{"formula": "gaseous Si(NH2)(OCH3)2(CH2CH2CH3)", "xc": "ωB97X-D3(BJ)", "dipole moment [D]": 0.50}